r²SCAN run on Zr21S8 (I4/m, #87) finished: V/N = 20 Å³/atom